First-principles data

Formula  Symmetry  Method  Result
orthorhombic Ag2 F4 Ni1  Pbam  r2SCAN+U  C11 175 GPa; C12 73.5 GPa; C13 73.6 GPa; C22 75.1 GPa; C23 45.3 GPa; C33 111 GPa
orthorhombic Mo1 Ru3  Pmm2  r2SCAN  C44 167 GPa; C55 158 GPa; C66 174 GPa
monoclinic C12H8FeMoN2O4  P2_1/m  r2SCAN+rVV10  C11 43.1 GPa; C12 9.6 GPa; C13 18.8 GPa; C22 43.5 GPa; C23 8.0 GPa; C33 38.2 GPa
triclinic Mg2 Mo1 O6 Sc1  P1  r2SCAN+U  C45 0.4 GPa; C46 -3.6 GPa; C56 5.3 GPa